Within HSE06, a neutral Ag vacancy (site 1 of 2) in Ag2SnAsSe4 (P1) (32-atom cell, from the pure elements) (remark: doubtful: it includes the strain energy of another functional's geometry) is found to have a defect formation enthalpy ΔHf of -0.1 eV.
Neutral antisite Al on the Ga sublattice (site 3 of 4) in Ga2AlN3 (Pm, No. 6) (24-atom cell, from the pure elements) was studied in HSE06 (remark: doubtful: it includes the strain energy of another functional's geometry), where its defect formation enthalpy ΔHf equals -1.9 eV.
Within HSE06, a neutral Ga-on-In antisite (site 1 of 2) in In2GaAl3Sb6 (Pm) (24-atom cell, from the pure elements) (remark: doubtful: it includes the strain energy of another functional's geometry) is found to have a defect formation enthalpy ΔHf of 0.0 eV.
A neutral In vacancy (site 2 of 2) in MgIn2VO6 (R3) (40-atom cell, from the pure elements) was studied in r²SCAN (remark: doubtful: the reference from which the result counts may be unsound), where its defect formation enthalpy ΔHf equals 2.3 eV.
Neutral antisite Ta on the Nb sublattice in Ti2Ta4Nb (P-1, No. 2) (35-atom cell, from the pure elements) was studied in r²SCAN, where its defect formation enthalpy ΔHf equals 0.1 eV.
A neutral missing Zr atom in HfZrBi (I4mm, No. 107) (27-atom cell, from the pure elements) was studied in rev-vdW-DF2 (remark: doubtful: it includes the strain energy of another functional's geometry), where its defect formation enthalpy ΔHf equals 1.8 eV.
The neutral Si self-interstitial in BaAu6Si8 (R-3, No. 148) (30-atom cell, from the pure elements) was studied in PET-OMat-S (machine-learned potential), where its defect formation enthalpy ΔHf equals 1.4 eV.
Within optB86b-vdW, a neutral missing Al atom (site 3 of 3) in Ga2Al5P7 (Imm2, No. 44) (28-atom cell, from the pure elements) (remark: doubtful: it includes the strain energy of another functional's geometry) is found to have a defect formation enthalpy ΔHf of 5.0 eV.